Calculated properties

Crystal & Symmetry & Method & Total magnetic moment per atom [μB/atom] \\
\hline
Ni$_5$Rh$_2$Ir & I4/mmm, tetragonal & r2SCAN & 0.80 \\
Cu(HSeO$_3$)$_2$ & P2$_1$/c, monoclinic & r²SCAN+U & 0.00 \\
CsRbCuBr4 & P21 & r²SCAN+U+rVV10 & 0.00 \\
VCrAs4 & Cm & r2SCAN & 0.00 \\
MgMnB4 & Cmmm & r2SCAN & 0.00 \\
Sc$_5$Mg$_2$ & I4/mmm, tetragonal & r2SCAN & 0.25 \\
Ba3Np2PuO9 & P-3m1 & r²SCAN+U & 0.00 \\
CaCoF$_6$ & R$\bar{3}$, rhombohedral & r²SCAN+U & 0.12 \\
TlCoFe2Cl8 & P-1 & r²SCAN+U+rVV10 & 0.50 \\
HfMn$_2$Ga$_4$ & I4/mmm, tetragonal & r2SCAN & 0.00 \\
Sr$_5$In & Cmmm, orthorhombic & r2SCAN & 0.00 \\
CsPu2F7 & Cmmm & r²SCAN+U & 0.00 \\
rhombohedral FeGaF6 & R-3 & r²SCAN+U & 0.00 \\
RuZn$_2$ & I4$_1$/amd, tetragonal & r2SCAN & 0.32 \\
Ac$_4$CoBr$_5$ & Immm, orthorhombic & r²SCAN+rVV10 & 0.00 \\
Nb$_6$FeP$_2$ & P$\bar{6}$2m, hexagonal & r2SCAN & 0.00 \\